DFT results

compound  case  method  remark  result
4H-silicon carbide  Fe in an interstitial position (Fe_i), 4H polytype, charge -1, spin 1/2, about C1 symmetry, nucleus: C with 4 Si at 1.79 to 1.98 Å and 1 Fe at 2.00 Å, 2.0 Å from the atom with the most spin  r2SCAN on HSE06 geometries  in a test radical the isotropic part was over 25% off the all-electron value  ¹³C Fermi contact term a -2.50 MHz; dipolar ¹³C hyperfine coupling constant T (A∥ = a_iso + 2T) 3.08 MHz
cubic diamond (carbon)  F at a substitutional site (F_C), charge -1, spin 1, about C3v symmetry, nucleus: C with 4 C at 1.52 to 1.55 Å, 2.33 Å from the atom with the most spin, mean of 3 alike  DD-PBE0 on HSE06 geometries  -  ¹³C Fermi contact term a 18.9 MHz; dipolar ¹³C hyperfine coupling constant T (A∥ = a_iso + 2T) 1.93 MHz; atomic spin population (Voronoi partitioning) 0.032 electrons